{"formula": "cleavage of SiCl4* into SiCl3* and Cl* on the (100) face of Co/Si-terminated CoSi predosed with 2.6 acac per square nanometre", "case": "1.56 nm² cell, acac: acetylacetonate", "xc": "rev-vdW-DF2", "transition-state Si–Cl bond length for the bond being broken [angstrom]": 2.92, "ν_imag of the transition state (magnitude, slab frozen) [cm⁻¹]": 12, "transition-state net Bader charge of the adsorbate [e]": -1.05, "ZPE difference between transition state and initial state [eV]": -0.06}
{"formula": "amorphous In-Ga mixed oxide with a molar In-to-Ga ratio of 1:2", "case": "In atom (bonded to 5 O; 2.74 Å from the defect) at an O vacancy with one H 3.4 Å away (charge +1; as H on metal; the missing O was bonded to 1 In and 3 Ga; the metals nearest to the vacant site are Ga at 1.8 Å, Ga at 2.0 Å, Ga at 2.2 Å, In at 2.7 Å and Ga at 3.3 Å)", "xc": "r²SCAN", "remark": "such values missed their lab check, which had only other elements; a learned potential made the glass", "C_Q (e²qQ/h) of ¹¹⁵In [MHz]": 248, "asymmetry ηQ of the quadrupole coupling tensor": 0.45}
{"formula": "Si-Si scission by OH⁻(aq) (Si model cluster: SiH(SiH3)2-SiH3)", "case": "associative pathway, 4 additional explicit waters, etchant concentration 1 mol/L", "xc": "PBE0-D3(BJ)/SMD//B3LYP-D4", "remark": "this method missed its lab check", "Gibbs free energy of the reactant complex relative to the separated reactants at 25 °C [kJ/mol]": 30.5, "Gibbs free energy change at 25 °C from the separated reactants to transition state 1 (Si-O bond-forming step) [kJ/mol]": 51.7, "ΔG of the first intermediate (adduct) vs. separated reactants at 25 °C [kJ/mol]": 42.8, "ΔG_TS2 (Si-Si breaking, T = 25 °C, relative to the free reactants) [kJ/mol]": 63.6, "Gibbs free energy of the second intermediate (bond cleaved, new group on the central atom) relative to the separated reactants at 25 °C [kJ/mol]": 54.8, "Gibbs energy ΔG of transition state 3 (hydrogen transfer step) with respect to infinitely separated reactants at 25 °C [kJ/mol]": 52.1}
{"formula": "gaseous MgCp(NEt2)", "case": "name: (cyclopentadienyl)(diethylamido)magnesium", "xc": "binary-encounter-Bethe (BEB) theory on G0W0 levels//ωB97X-D3(BJ)", "remark": "not checked against measurements", "total ionisation cross section σ_ion for 50 eV electrons [Å²]": 28.5, "total ionisation cross section σ_ion for 70 eV electrons [Å²]": 29.7, "total ionisation cross section σ_ion for 100 eV electrons [Å²]": 28.5, "total ionisation cross section σ_ion for 200 eV electrons [Å²]": 22.2, "total ionisation cross section σ_ion for 500 eV electrons [Å²]": 12.8, "total ionisation cross section σ_ion for 1000 eV electrons [Å²]": 7.72}
{"formula": "AlSc", "sg": "#221", "case": "substrate-free layer, 3.02 nm thick, parallel to the (111) plane, conduction along [10-1] at 300 K, 31 layers of atoms, each face ending in aluminum", "xc": "r²SCAN", "remark": "not checked against measurements", "conductance per unit width in the ballistic limit [G₀/nm]": 9.45, "ballistic electrical conductance divided by cross-section area [×10¹⁵ S/m²]": 0.243, "ballistic conductance per unit area normalised by its bulk value": 0.627, "conductivity relative to bulk at the same constant relaxation time": 0.430}
{"formula": "otherwise H-covered Ge(110)", "case": "reaction F* + H* → HF(g) (recombinative desorption) at two top atoms that face each other across a trough (Ge-F and Sn-H), 1.36 nm² cell", "xc": "rev-vdW-DF2//r2SCAN+rVV10", "remark": "r2SCAN+rVV10 missed its lab check on barriers", "forward activation energy [eV]": 0.93, "ΔE‡_rev (adsorbed products) [eV]": 0.05, "overall reaction barrier, maximum energy rise from any state to a subsequent state, including product desorption [eV]": 1.31}
{"formula": "dried non-crystalline SiO2 with strained, surface-exposed Si and free OH at an areal density of 1.4 nm⁻²", "case": "Zr atom (bonded to 4 N, and to O of the surface) of intact adsorbed Zr(NEtMe)4, coverage = 0.69/nm2", "xc": "r2SCAN ΔSCF on r2SCAN+rVV10 geometries", "remark": "its lab check passed, but had no case like this; one small patch, and a learned potential made the glass; the surface is metastable, as it has a lower form; its calibration, in a metal, may not carry over; at best metastable, as a reacted form is lower; less sure for a transition metal in a compound", "Zr 3d5/2 binding energy (referenced to the vacuum level of the adsorbate-free surface, calibrated to one measured line) [eV]": 186.18}
{"formula": "interstitial H in amorphous In-Zn oxide (In:Zn = 1:1)", "case": "mean over sites", "xc": "r2SCAN + transition-state theory", "remark": "a learned potential made the glass; not checked against measurements; leaves out hops that are too fast for the theory, which lowers the mean", "log10(k/s⁻¹) for the lowest-barrier proton transfer between O atoms at 400 °C, q = +1": 8.3}
{"formula": "RuSi", "sg": "#221", "case": "vacancy-mediated Pd diffusion, Si-site substitutional–vacancy pair, vacancy also on the Si site", "xc": "r²SCAN", "remark": "not checked against measurements; may not be converged with the cell's size", "solute–vacancy binding energy (positive = attractive) [eV]": -0.20}
{"formula": "ordered Mg0.125Zn0.875Se", "sg": "#216", "case": "Ir at the Mg position (Ir_Mg), ordered alloy", "xc": "r2SCAN with HSE06 band edges", "remark": "such peaks were too low in GaN", "emission peak energy for radiative electron capture in charge state +1 [eV]": 1.32}
{"formula": "zinc-blende InP", "case": "pair made of S at the P position and a H interstitial defect (S_P–H_i), energetically preferred configuration in each charge state", "xc": "HSE", "Ω_rel at q = 0 [Å³]": 6.1, "biaxial strain coefficient of the formation energy, (001) plane, tensile strain positive, charge state q = 0 [meV/%]": -24, "strain sensitivity of the defect formation energy under [110] uniaxial tensile stress, signed minimum over orientations (q = 0) [meV/%]": -16, "strain derivative of the defect formation energy for uniaxial stress along [110] (tensile strain positive), charge state 0, maximum over defect orientations [meV/%]": -8}
{"formula": "OH⁻-induced splitting of SiF3-NHCH3 (SiCN model cluster) at its Si–N bond under aqueous conditions", "case": "associative pathway, 3 additional explicit waters, etchant concentration 1 mol/L", "xc": "PBE0-D3(BJ)/SMD//B3LYP-D4", "remark": "this method missed its lab check", "relative Gibbs energy of TS4 (Si-N bond breaking, 25 °C, separated reactants set to zero) [kJ/mol]": -51.1, "Gibbs energy ΔG of the post-reactive complex relative to the reactants at infinite separation (25 °C) [kJ/mol]": -102.0}
{"formula": "gaseous SiMe2Br", "case": "name: bromodimethylsilicon", "xc": "binary-encounter-Bethe (BEB) theory on Hartree-Fock orbitals with an ωB97M-V threshold", "remark": "this method missed its lab check", "peak electron-impact total ionization cross section (TICS) [Å²]": 13.2}
{"formula": "gas-phase oxidative-addition pathway from IrCl(CO)2 + HI to IrHClI(CO)2", "xc": "collision theory for hard spheres 5 Å across", "remark": "not checked against measurements; no saddle was found, and the real rate may be far lower; may be far slower at low pressure", "log10 of an upper limit on the rate constant (cm³ molecule⁻¹ s⁻¹) at 100 °C in the high-pressure limit": -9.6, "log10 of an upper limit on the rate constant (cm³ molecule⁻¹ s⁻¹) at 200 °C in the high-pressure limit": -9.6, "log10 of an upper limit on the rate constant (cm³ molecule⁻¹ s⁻¹) at 300 °C in the high-pressure limit": -9.5, "log10 of an upper limit on the rate constant (cm³ molecule⁻¹ s⁻¹) at 400 °C in the high-pressure limit": -9.5}
{"formula": "clean AlSb(110)", "case": "reaction SiH4(g) → SiH3* + H* (dissociative adsorption; SiH3 goes to the Sb atom and H to the Al atom) at two bonded surface atoms (bare Al and bare Sb), 1.61 nm² cell", "xc": "HSE06-D3(BJ)//r2SCAN+rVV10", "remark": "r2SCAN+rVV10 missed its lab check on barriers", "Ea (relative to the adsorbed state) [eV]": 1.09, "energy of the transition state above the separated reactants [eV]": 0.57, "Ea,rev [eV]": 1.35, "effective energy barrier (largest climb from any state to any later state on the path) [eV]": 1.09}
{"formula": "Ni2Al3", "sg": "P-3m1", "case": "dissolved Ag, rich limits set by the pure elements or spontaneous vacancies, ignoring other compounds", "xc": "RPBE on r2SCAN geometries", "remark": "the same calculation in r2SCAN missed its lab check; this route is in doubt", "activation energy for Ni-vacancy-mediated diffusion at equilibrium under Ni-rich conditions, referenced to the most stable site [eV]": 5.39, "Ni-rich equilibrium activation enthalpy of diffusion via V_Al, with its most stable site as the zero of energy [eV]": 2.46, "Al-rich equilibrium activation enthalpy of diffusion via V_Ni, with its most stable site as the zero of energy [eV]": 2.84, "activation energy for Al-vacancy-mediated diffusion at equilibrium under Al-rich conditions, referenced to the most stable site [eV]": 4.87}
{"formula": "the aqueous oxidation of the Si-Si bond of Si(OH)3-Si(SiH3)(GeH3)2 (a cluster model of SiGe) by peracetic acid", "case": "3 further explicit waters, etchant at 1 mol/L, multistep oxidation", "xc": "r2SCAN-D4/SMD//B3LYP-D4", "remark": "this method missed its lab check; the change with temperature is unreliable", "log10 k (Eyring, per bond, k in s⁻¹, 80 °C, 1 M etchant)": 1.4}
{"formula": "(111) surface of β-PbF2", "case": "reaction Pb* + 2 F* + 2 CH3OH(g) → Pb vacancy + Pb(OCH3)2(g) + 2 HF(g) at a top Pb atom (originally bonded to 7 F), surface area of 1.35 nm² per cell", "xc": "ωB97M-V//r2SCAN+rVV10", "remark": "r2SCAN+rVV10 missed its lab check on which materials etch; may include a rearrangement of the surface; the vacancy's form may be peculiar to r2SCAN+rVV10", "ΔE_rxn per atom removed (overall reaction) [eV]": 3.94}
{"formula": "amorphous Ga-Zn mixed oxide with a molar Ga-to-Zn ratio of 1:2", "case": "Zn atom (with a share of the trapped electrons; neighbours O at 1.90 and 2.13 Å; nearest metal Zn at 2.38 Å; 1.71 Å from the defect) at an O vacancy with one H 4.0 Å away (charge -1; as H on metal; the missing O was bonded to 1 Ga and 2 Zn; the metals nearest to the vacant site are Zn at 1.4 Å, Zn at 1.7 Å, Ga at 2.1 Å, Ga at 3.1 Å and Zn at 3.2 Å)", "xc": "r²SCAN", "remark": "such values missed their lab check; a learned potential made the glass; metals trap two of the electrons, and in HSE06 such forms are almost never as stable as charge +1; the sign means little, as η is near 1", "QCC C_Q for Zn-67 [MHz]": 41.5, "asymmetry ηQ of the quadrupole coupling tensor": 0.92}
{"formula": "gaseous MoCl5(hmds)", "case": "name: (bis(trimethylsilyl)amido)pentachloromolybdenum", "xc": "ωB97M-V//ωB97X-D3(BJ)", "remark": "not checked against measurements; far from the other functionals", "vertical electron affinity EA_v [eV]": 3.86, "electron affinity E(optimized neutral) − E(optimized anion) [eV]": 4.45, "anion VDE [eV]": 4.73}
{"formula": "W(110) (clean)", "case": "band of the symmetric W-O stretch of O bonded to Mo and three W (one mode per cell) at the reacting site after the step MoO2Cl* → MoO2* + Cl* (earlier: MoO2Cl2 dissociates at its bond to Cl), in-plane cell area of 1.1 nm²", "xc": "rev-vdW-DF2", "remark": "other bonds also changed, which the equation doesn't show; the product may have lower forms", "average length of the stretching bonds [angstrom]": 2.159}
{"formula": "zinc-blende AsGa", "sg": "#216", "case": "pair made of Si at the As position and an As vacancy defect (Si_As–Vac_As), spin-polarized, total moment 1 μB at charge state -1 and 0 μB at charge state -2, not the lowest-energy structure but a metastable one at charge state -1", "xc": "r²SCAN", "remark": "one charge is never the lowest (negative U); the pair isn't bound at some charges", "generalized coordinate change ΔQ, charge states -1/-2 [amu^½ Å]": 13.57, "largest single-atom relaxation between charge states -1 and -2 [angstrom]": 0.78}
{"formula": "hydroxylated m-HfO2(001) at a bridging OH coverage of 7.6 nm⁻²", "case": "Cl atom (bonded to Mo, and to Hf of the surface; accepting an H bond from O) of intact adsorbed MoO2Cl2, coverage = 0.95/nm2", "xc": "PBEsol ΔSCF on r2SCAN+rVV10 geometries", "remark": "not checked against measurements", "ΔBE(Cl 2p3/2) vs. Cl bonded to Mo in MoO2Cl2(g) [eV]": -3.02}
{"formula": "amorphous In-Ga oxide (In:Ga = 1:5)", "case": "O atom (neighbours Ga at 1.93 Å (which has 5 O), Ga at 1.95 Å (5 O), In at 2.08 Å (5 O), Ga at 2.29 Å (5 O); 2.43 Å from the defect) at interstitial H (charge -1; as H on metal; nearest metals Ga at 1.5 Å, In at 2.2 Å, Ga at 2.7 Å, Ga at 3.1 Å and Ga at 3.2 Å)", "xc": "HSE06 ΔSCF on r2SCAN geometries", "remark": "not checked against measurements; a learned potential made the glass; usually not the lowest form at this charge; without the cell's charged background, about 0.2 eV higher per unit of positive charge", "O 1s BE shift vs. mean O BE of the defect-free film [eV]": -0.58}
{"formula": "ordered Ga0.5Al0.5Sb", "sg": "#115", "case": "W at the Al position (W_Al), ordered alloy", "xc": "HSE", "upper limit of the stable charge-state range [e]": 1}
{"formula": "a-InGaZnO (In:Ga:Zn = 2:1:1)", "case": "In atom (bonded to 6 O; 3.12 Å from the defect) at an O vacancy (charge +2; the missing O was bonded to 2 In and 1 Ga; nearest metals In at 2.0 Å, In at 2.3 Å, Ga at 2.5 Å, In at 3.1 Å and In at 3.4 Å)", "xc": "r²SCAN", "remark": "not checked against measurements; a learned potential made the glass; includes a lasting rearrangement of the glass; without the cell's charged background, about 0.2 eV higher per unit of positive charge; with the core hole its sign may differ", "initial-state contribution to the In 1s binding energy shift from the average over In atoms in the defect-free film [eV]": 0.41, "initial-state contribution to the In 1s binding energy shift, referenced to the same atom with no defect present [eV]": 0.05}
{"formula": "Ru(0001) (clean surface)", "case": "C atom (bonded to 3 H and C; one of 8 alike) of intact adsorbed Hf(NEt2)4, coverage = 0.63/nm2", "xc": "r2SCAN ΔSCF on r2SCAN+rVV10 geometries", "remark": "its lab check passed, but had no case like this", "BE(C 1s) relative to the Fermi edge with single-line experimental calibration [eV]": 284.71}
{"formula": "SiHCl3 adsorbed on Si-terminated CoSi2(111) precovered with 3.4 (EtCp) per nm²", "case": "in-plane cell area 1.49 nm²", "xc": "r2SCAN+rVV10//rev-vdW-DF2", "remark": "the same calculation in rev-vdW-DF2 missed its lab check on clean surfaces; the layer has a lower arrangement that the search missed", "ΔE_ads (negative for stable adsorption) [eV]": -0.44}
{"formula": "Mo(110) (clean)", "case": "band of the symmetric C-H stretch of CH2 bonded to C and three Mo (one mode per cell) at the reacting site before the step Et* → CH2=CH2* + H* (earlier: Et is adsorbed alone), in-plane cell area of 1.1 nm²", "xc": "rev-vdW-DF2", "remark": "not checked against measurements", "IR band intensity per simulation cell (electric field along the surface normal) [km/mol]": 0.1}
{"formula": "amorphous In-Zn mixed oxide with a molar In-to-Zn ratio of 1:5", "case": "O atom (bonded to 1 In and 3 Zn; 2.67 Å from the defect) at interstitial H (charge -1; as H on metal; nearest metals Zn at 1.6 Å, Zn at 1.8 Å, Zn at 2.2 Å, Zn at 3.3 Å and Zn at 3.3 Å)", "xc": "LAK on r2SCAN geometries", "remark": "such values missed their lab check; a learned potential made the glass; usually not the lowest form at this charge; includes a lasting rearrangement of the glass", "oxygen-17 quadrupolar coupling C_Q [MHz]": -2.90}
{"formula": "amorphous Ga-Zn oxide (Ga:Zn = 5:1)", "case": "Ga atom (with a share of the trapped electrons; neighbours O at 1.92, 1.94 and 1.97 Å; nearest metal Ga at 2.48 Å; 1.56 Å from the defect) at an O vacancy with one H 2.9 Å away (charge -1; as H on metal; the missing O was bonded to 3 Ga; the metals nearest to the vacant site are Ga at 1.6 Å, Ga at 1.6 Å, Ga at 2.1 Å, Ga at 3.4 Å and Ga at 3.4 Å)", "xc": "LAK on r2SCAN geometries", "remark": "such values missed their lab check; a learned potential made the glass; metals trap two of the electrons", "nuclear quadrupole coupling constant C_Q of ⁷¹Ga [MHz]": 29.7, "asymmetry ηQ of the quadrupole coupling tensor": 0.79}
{"formula": "layered hexagonal GaN doped with 33.3 cat% Gd, held flat", "case": "epitaxial constraint: wurtzite-phase (0001), biaxial strain +2%, single quasirandom configuration, Ga32Gd16N48", "xc": "LDA", "remark": "not checked against measurements", "cell parameter a [angstrom]": 3.441, "lattice parameter c [angstrom]": 4.992}